DFT results

NaLiZn$_{2}$I$_{6}$ [Cm] was studied in PBEsol, where its electron band mass equals 0.31 m_0.

Within r²SCAN, Zn$_{4}$Se$_{2}$STe [I-42m] is found to have an electron band mass of 0.14 m_0.

Within r²SCAN, MgGa$_{4}$O$_{7}$ [C2/c] is found to have an electron band mass of 0.33 m_0.

Within TASK, FeBaSeO6 [P312] is found to have an electron band mass of 1.47 m_0.

MgLu2HfO6 [R-3] was studied in r2SCAN-L, where its electron band mass equals 0.49 m_0.

Within r²SCAN, In$_{3}$Ga$_{2}$AlP$_{6}$ [Pmm2] is found to have an electron band mass of 0.15 m_0.

Within PBEsol, Rb$_{2}$InBiCl$_{6}$ [R3] is found to have an electron band mass of 0.58 m_0.

Within HSE06, In$_{3}$BiTa$_{4}$O$_{16}$ [P1] is found to have an electron band mass of 1.25 m_0.

Within PBEsol, LiLa2AgO2Se2 [P-4m2] is found to have an electron band mass of 0.29 m_0.

CoZnI$_{3}$Br [P1] was studied in r2SCAN+D3(BJ) (remark: doubtful), where its electron band mass equals 4.63 m_0.

GaAl$_{5}$SbAs$_{5}$ [P3m1] was studied in HSEsol, where its electron band mass equals 0.14 m_0.

Within r²SCAN, K$_{2}$Te$_{5}$ [C2/m] is found to have an electron band mass of 0.16 m_0.